crystal & symmetry & case & theory & result \\
\hline
HfCo2Al5 & I4/mmm & (100) surface, 7.9 Å film & PET-OMat-S (machine-learned potential) & surface energy per unit area 1.92 J m⁻² \\
Mo2 Ta2 W3 & - & (10-11)-oriented film, approximately 11 Å thick, indexed in the unit cell of the ordered structure & hybrid DFT (HSE06) & workfunction 3.92 eV \\